## fully passivated Si(100)-2×1 with one OH on each dimer atom along one side of the row and one H on each along the other, band of the rock of CH3 bonded to N (mixed with the rock of CH3 bonded to C; the higher in wavenumber of 2 such; 3 modes per cell) at the reacting site after the step O-H* + Hf(NEtMe)4 → O-Hf(NEtMe)3* + HNEtMe, in-plane cell area of 1.2 nm²
r²SCAN+rVV10 results
remark: not checked against measurements; this method's intensities are noisy on Si and Ge, and weak ones by twofold or more; the product may have lower forms
out-of-plane IR intensity per cell: 20 km/mol

## wurtzite AlN(0001) thin-film capacitor with its top and bottom Pt(111) electrodes shorted together, 16 cation planes in the film, lattice mismatch taken up by straining the fcc platinum, sharp-interface monodomain model
r²SCAN+rVV10 results
remark: not checked against measurements; an electrode reconstructed
mid-film out-of-plane polarization as a fraction of the bulk value: 100 %

## W (110), bare, reaction MoCl5 → MoCl4* + Cl*, A = 1.13 nm² per cell
r²SCAN+rVV10 results
remark: not checked against measurements
adsorbed-product state energy with respect to the isolated reactants: -6.95 eV

## CSi(111) surface (F-43m), asymmetric Si/C-terminated (1×1) slab, 20.1 Å thick, cut across a 1.89 Å interlayer gap and relaxed
r2SCAN results
remark: may depend on the slab's thickness; may be a surface state
vacuum level minus highest occupied level on the face cleaved with Si outermost: 5.33 eV
vacuum level minus highest occupied level on the face cleaved with C outermost: 4.94 eV

## a-Al₂O₃/a-In₃GaZn₂O₈ stack, O vacancy (charge 0; 2.8 Å into the amorphous In3GaZn2O8 from the interface; nearest its centre are Zn at 1.5 Å, In at 2.2 Å and Zn at 2.4 Å) in a stack
PBEsol on HSE06 geometries results
remark: atoms' shifts narrowly missed their lab check; one small model of the interface; includes a wider rearrangement of the stack
Zn 2p ΔBE due to the defect (initial state, single atom, r = 1.5 Å from the defect centre): 0.79 eV
In 3d ΔBE due to the defect (initial state, single atom, r = 2.2 Å from the defect centre): -0.25 eV
Zn 2p ΔBE due to the defect (initial state, single atom, r = 2.4 Å from the defect centre): -0.18 eV
O 1s ΔBE due to the defect (initial state, single atom, r = 2.7 Å from the defect centre): 0.12 eV
O 1s ΔBE due to the defect (initial state, single atom, r = 2.8 Å from the defect centre): -0.41 eV
O 1s ΔBE due to the defect (initial state, single atom, r = 2.9 Å from the defect centre): 0.21 eV

## the gas-phase dissociation RhCp(CO)(OH2) → RhCp(OH2) + CO
ωB97M-V//ωB97X-D3(BJ) results
remark: not checked against measurements; far from the other functionals
BDE at 0 K: 1.89 eV

## β-Si3N4 (P63/m), vacancy of N, on the N site with 3 Si neighbours at a mean 1.73 Å, net spin 1 μB at charge +2 and 0 μB at charge +1
HISS results
remark: one charge is never the lowest (negative U); such values missed their lab check
PL FWHM (0 K, electron capture, initial charge +2): 0.64 eV

## clean NiSi(010) surface (indexed in Pnma with b as the shortest axis), Cl atom (bonded to Si of the surface; one of 2 alike) of reacted Si2Cl6 (split into Cl4Si2 (on Ni and Si) and 2 × Cl (on Si)), areal coverage of 0.89 per square nanometer
r²SCAN ΔSCF on r²SCAN+rVV10 geometries results
remark: not checked against measurements; the thin slab distorts; the surface is metastable, as it has a lower form; other products may be lower
chemical shift of the chlorine 2p3/2 binding energy relative to chlorine bonded to silicon in Si₂Cl₆ vapour, corrected by adding the work function of the adsorbate-free surface: -3.15 eV
initial-state component of the Cl 2p3/2 binding energy shift with respect to Cl bound to Si in gaseous Si₂Cl₆, vacuum-referenced by adding the adsorbate-free surface's work function: -0.46 eV
final-state term of ΔBE(Cl 2p3/2) vs. Cl bonded to Si in gas-phase Si₂Cl₆, after adding the work function Φ of the adsorbate-free surface: -2.69 eV

## amorphous In-Ga oxide (In:Ga = 2:1), O atom (neighbours Ga at 1.88 Å (which has 4 O), Ga at 1.90 Å (4 O), In at 2.13 Å (5 O); 2.63 Å from the defect) at interstitial H (charge -1; as H on metal; nearest metals In at 1.9 Å, Ga at 2.4 Å, In at 2.6 Å, Ga at 2.9 Å and In at 3.0 Å)
LAK ΔSCF on r²SCAN geometries results
remark: not checked against measurements; a learned potential made the glass; usually not the lowest form at this charge; without the cell's charged background, about 0.2 eV higher per unit of positive charge
O 1s core-level binding energy shift relative to the O average in the defect-free film: 0.07 eV

## N2 adsorbed on Ru(0001) precovered with 9.8 NH per nm², 1.02 nm² cell
optB88-vdW//rev-vdW-DF2 results
remark: the same calculation in rev-vdW-DF2 missed its lab check on clean surfaces; the layer rearranges into a higher form than its reference, and a lower one may exist
binding energy to the surface (negative if bound): -0.42 eV
ΔΔE_ads vs. clean surface (positive = weaker binding): 0.31 eV

## the reaction ScCpCl* → ScCl* + (Cp)* on Al/Sc-terminated Al3Sc(111)
r²SCAN+rVV10//rev-vdW-DF2 results
remark: the same calculation in rev-vdW-DF2 missed its lab check; DFT didn't follow the whole path
forward barrier Ea,fwd, referenced to the adsorbed reactant: 1.92 eV

## aqueous acid etch step on an oxidized Zr nitride surface (cluster ZrF₃-NHZr(OH)₃, Zr-N bond hydrolyzed with H₃O⁺), hydrolysis in 1 M etchant with 3 extra explicit solvent waters
ωB97M-V/SMD//B3LYP-D4 results
remark: this method missed its lab check; includes the metal's uptake of water; the metal may hold too few waters; forms with a further bridge, which can be much lower, were left out
G(reactant complex) − G(separated reactants) at 25 °C: -165.2 kJ/mol
ΔGTS relative to the free reactants for Zr–N bond scission at 25 °C: -113.2 kJ/mol
ΔG of the product complex vs. separated reactants (25 °C): -230.5 kJ/mol

## process TaCl₄I(g) + e⁻ → TaCl₃I(g) + Cl⁺(g) + 2e⁻
CCSD(T)//ωB97X-D3(BJ) results
remark: not checked against measurements
thermochemical threshold at 0 K: 16.45 eV

## aqueous [Cu(C7H6N2)(H2O)2]⁺, distorted T-shaped, singlet, ligand bound by 1 ring N, protonated at ring N; ligand, in any protonation state: benzimidazole
B3LYP-D4/C-PCM with no outer waters results
d(Cu–N_ring): 1.906 angstrom
shortest copper–water bond length: 1.979 angstrom
longest Cu–OH2 bond length: 2.304 angstrom

## gaseous InMeEt⁺, singlet, cation of: ethyl(methyl)indium
ωB97X-D3(BJ) results
net Hirshfeld charge on the In atom: 0.94 e
methyl ligand Hirshfeld charge q(Me): 0.01 e
Hirshfeld charge of the ethyl ligand: 0.06 e

## gaseous CrI2⁺, rearranged, cation of: chromium diiodide
ωB97M-V//ωB97X-D3(BJ) results
ground state multiplicity M: 6

## amorphous InZnO_x (In/Zn = 1/3), O atom (bonded to 1 In and 4 Zn at 1.95 to 2.27 Å), pristine structure from quench run 4
r²SCAN with semicore states results
remark: such values missed their lab check; a learned potential made the glass
electric quadrupole coupling constant C_Q of the O-17 nucleus: 1.27 MHz

## CCH₂OH on Ir(111)
rev-vdW-DF2 results
Bader charge on the adsorbate (net): -0.26 e
change in work function due to adsorption of one adsorbate per 1.03 nm²: -0.06 eV
highest-frequency harmonic mode of the adsorbate: 3583 1/cm

## sodium interstitial in amorphous Al₃O₃N, net charge +1, mean of the cells
r2SCAN results
remark: not checked against measurements; a learned potential made the glass; a lower path may be missing
migration barrier over 10 Å from the lowest-energy site: 2.90 eV

## elementary step Al(CH₂CHCH₂)I₂* → Al(CH₂CHCH₂)I* + I* at the Al/Ir-terminated (110) surface of IrAl
rev-vdW-DF2 results
Al-I separation at the saddle point for the dissociating bond: 3.59 angstrom
magnitude of the imaginary frequency at the transition state in the rigid-slab approximation: 28 1/cm
transition-state net Bader charge of the adsorbate: 0.25 e
zero-point vibrational energy correction to the forward reaction barrier: 0.00 eV

## reaction W(CH₃)₆(g) + 2 SiH₂I₂(g) → WSi₂(s) + 6 CH₃(g) + 4 HI(g)
ωB97M-V with measured sublimation enthalpies and rev-vdW-DF2's formation energy of the solid results
remark: this method missed its lab check
heat of reaction at 298 K (ΔH): 7.58 eV

## wurtzite AlN with Si on 6.25% of the cation sites and compensating vacancies on 2.08% of the cation sites, (0001) film at +3% biaxial strain, one quasi-random Al44Si3N48 cell
r²SCAN+rVV10 results
(Z*11 + Z*22)/2 of Al, mean, with axis 3 along c: 2.55 e
mean BEC of Al along c: 2.74 e
(Z*11 + Z*22)/2 of Si, mean, with axis 3 along c: 3.10 e
mean BEC of Si along c: 3.16 e
(Z*11 + Z*22)/2 of N, mean, with axis 3 along c: -2.54 e
mean BEC of N along c: -2.71 e

## YNiC2 (Amm2), r2SCAN structure, axes a < b < c
r²SCAN + Boltzmann transport with a constant relaxation time results
remark: this method missed its lab check on Hall coefficients for a constant mean free path; the lattice has imaginary phonons at 295 K in one or more functionals; a component's sign depends on the scattering that is assumed; so anisotropic that a polycrystal's value can lie far from the mean
ordinary Hall effect (OHE) coefficient in a weak a-axis magnetic field at 295 K (negative for electrons): 31.4 ×10⁻¹⁰ m³/C
ordinary Hall effect (OHE) coefficient in a weak b-axis magnetic field at 295 K (negative for electrons): 0.374 ×10⁻¹⁰ m³/C
low-field ordinary Hall coeff. (295 K, B ∥ c, n-type negative): 0.866 ×10⁻¹⁰ m³/C
ordinary ⟨RH⟩ (295 K, B → 0, orientation average): 10.9 ×10⁻¹⁰ m³/C

## IrBr3 (C2/m)
rev-vdW-DF2 results
remark: not checked against measurements; has imaginary modes
harmonic formation enthalpy at 298 K relative to solid Ir and gaseous Br₂ at 1 bar: -0.486 eV atom⁻¹

## amorphous In-Ga-Zn oxide (In:Ga:Zn = 2:1:2), In atom (neighbours O at 2.09, 2.12, 2.20, 2.21 and 2.25 Å; nearest metal In at 3.09 Å; 2.49 Å from the defect) at an O vacancy holding two H (charge +1; as two H on metals; the missing O was bonded to 3 In and 1 Zn; nearest metals In at 2.0 Å, Zn at 2.1 Å, In at 2.3 Å, In at 2.5 Å and Zn at 3.6 Å)
LAK on r²SCAN geometries results
remark: a learned potential made the glass; the structure isn't a minimum in HSE06; the isotropic part lacks core polarization; this form is never the stable one in HSE06
Fermi contact term for ¹¹⁵In: -55.1 MHz
smallest-magnitude principal value of the ¹¹⁵In hyperfine tensor: -50.0 MHz
¹¹⁵In hyperfine coupling tensor principal component (intermediate in magnitude): -56.5 MHz
largest-magnitude principal value of the ¹¹⁵In hyperfine tensor: -58.7 MHz

## second transition state in the aqueous cleavage of the Ge-O bond of Ge(GeH3)3-OH (a cluster model of germanium) by HF2⁻, 3 further explicit waters, etchant at 1 mol/L, associative path; at this point: H transfer
ωB97M-V/SMD//B3LYP-D4 results
Ge–O(leaving group) Wiberg bond index: 0.31
q_IAO(central Ge): 0.46 e
IAO charge q(O) of the leaving atom: -0.76 e

## N_O in amorphous In-Ga-Zn-O (In:Ga:Zn = 1:1:4), O site, host d(O–Zn) = 1.94, 1.99, 2.01, 2.02 Å, EF = E_CBM, μ = ½E(N₂) and ½E(O₂)
DD-PBE0 results
remark: a learned potential made the glass; not checked against measurements, and a related check on crystals missed; one site in one model; may include the glass's own relaxation
formation energy at charge -1: 3.45 eV

## ordered Mg₀.₅Hg₀.₅ (Pm-3m), relaxed using the r2SCAN functional
LAK results
Sharvin conductance per unit area through the (001) plane: 0.890 ×10¹⁵ S/m²
Sharvin conductance per unit area through the (110) plane: 0.947 ×10¹⁵ S/m²
Sharvin conductance per unit area through the (111) plane: 0.988 ×10¹⁵ S/m²

## *CH₃OH → *CH₃ + *OH on the Si-terminated (111) facet of C54-TiSi₂
rev-vdW-DF2 results
remark: not checked against measurements
reaction energy with each species adsorbed separately: -1.26 eV

## near-interface Si dangling-bond defect (two Ge neighbors, one O neighbor) in HfO₂/SiO₂/strained Si₀.₇₅Ge₀.₂₅(001) (lattice-matched in plane to Si), 0.4 Å into the Si0.75Ge0.25 from interface 4, the lower (001) face of Si0.75Ge0.25 against SiO2, total charge +1, reaction: Si-H → bare Si + H in a nearby bond
HSE06 + transition-state theory with a kT/h prefactor results
remark: one path at one site in one model; this method missed its lab check
common logarithm of the zero-point-corrected back-reaction rate in s⁻¹ at 125 °C: 1.3
common logarithm of the zero-point-corrected back-reaction rate in s⁻¹ at 400 °C: 6.3

## Pca2_1 ZrO₂ (101) slab in vacuum (8 cation layers), P ∥ c, 5 H₂O(ads) per face, 37 Å² cell
r²SCAN+rVV10 results
remark: not checked against measurements; it may have no barrier to the lower form; only metastable
cation interlayer distance d_7,8, counted from the positive polar face: 1.839 angstrom

## elementary step CH₂CHCHC* → CHCHCHC* + H* at the Al/Rh-terminated (110) surface of RhAl
optB88-vdW//rev-vdW-DF2 results
remark: the same calculation in rev-vdW-DF2 missed its lab check
forward barrier Ea,fwd, referenced to the adsorbed reactant: 0.74 eV